Calculations on Ba2EuAsO6 [Fm-3m] with the free ion's multiplets yield a μ_eff (free f ion, 300 K) of 3.1 μB.